First-principles data

Compound  System  Functional  Remark  Thermochemical threshold at 0 K [eV]
Fe(CO)⁻ + NO channel of dissociative attachment to Fe(CO)(NO) in the gas phase  -  B2GP-PLYP-D3(BJ)//ωB97X-D3(BJ)  not checked against measurements  0.79
the gas-phase dissociative ionization e⁻ + ZnCl(dmp) → Zn(dmp)⁺ + Cl + 2 e⁻  dmp: 3-dimethylaminopropyl  B2GP-PLYP-D3(BJ)//ωB97X-D3(BJ)  not checked against measurements  10.46
dissociative electron capture by ZnH(OH) in the gas phase giving ZnH + OH⁻  -  ωB97M-V//ωB97X-D3(BJ)  not checked against measurements  2.64
the gas-phase dissociative electron attachment e⁻ + GeF2Br2 → GeF2Br + Br⁻  -  CCSD(T)//ωB97X-D3(BJ)  not checked against measurements  0.06